formula & space group & functional & conduction-band effective mass [m0] \\
\hline
tetragonal RbTl$_{2}$ZnCl$_{5}$ & I4/mcm & r2SCAN+rVV10 & 0.66 \\
Na3Sc3GeO8 & R-3m & r2SCAN meta-GGA & 0.57 \\
monoclinic Ga$_{2}$ZrBr$_{6}$ & P2$_{1}$/c & r2SCAN+rVV10 & 2.20 \\
orthorhombic Ba$_{2}$LaAlTe$_{5}$ & Cmc2$_{1}$ & r2SCAN+rVV10 & 0.41 \\
tetragonal RbKEu$_{2}$Bi$_{2}$ & P4mm & r2SCAN+rVV10 & 0.75 \\
pyrochlore Lu$_{2}$Ge$_{2}$O$_{7}$ & Fd-3m & r2SCAN meta-GGA & 0.34 \\
orthorhombic CaNpZr$_{2}$O$_{8}$ & Cmmm & r2SCAN meta-GGA & 21.00 \\
orthorhombic MnB$_{4}$O$_{7}$ & Cmcm & r2SCAN+U & 45.00 \\
orthorhombic IrAsSe & Pca2$_{1}$ & r2SCAN meta-GGA & 0.75 \\
ZnNi4O5 & Immm & r2SCAN+U & 0.31 \\
Na2NiSi4O10 & P-1 & r2SCAN+U & 5.40 \\
orthorhombic PaO$_{2}$Cl & Cmcm & r2SCAN+rVV10 & 16.00 \\
monoclinic Na$_{2}$Sn$_{3}$Br$_{8}$ & C2/m & r2SCAN+rVV10 & 0.54 \\
orthorhombic NH$_{4}$BePO$_{4}$ & Pna2$_{1}$ & r2SCAN meta-GGA & 0.55 \\
Li2PaMoO6 & P-1 & r2SCAN meta-GGA & 4.80 \\
BaBiTaO6 & P-31c & r2SCAN meta-GGA & 0.65 \\
Tl2MgCl3F & Immm & r2SCAN+rVV10 & 0.39 \\
monoclinic LiBrF$_{6}$ & C2/m & r2SCAN+rVV10 & 2.80 \\
triclinic LaCuW$_{2}$O$_{8}$ & P-1 & r2SCAN meta-GGA & 4.10 \\
orthorhombic FeI$_{3}$Cl$_{4}$ & Imm2 & r2SCAN+U+rVV10 & 2.10 \\
cubic ZnCo$_{2}$Se$_{4}$ & Fd-3m & r2SCAN meta-GGA & 0.81 \\
orthorhombic CaMnO$_{2}$ & Pmmn & r2SCAN+U & 0.39 \\
monoclinic K$_{2}$WCl$_{4}$F$_{2}$ & C2/m & r2SCAN+U+rVV10 & 23.00 \\
Fr2K5O2Cl3 & I4/mmm & r2SCAN+rVV10 & 0.43 \\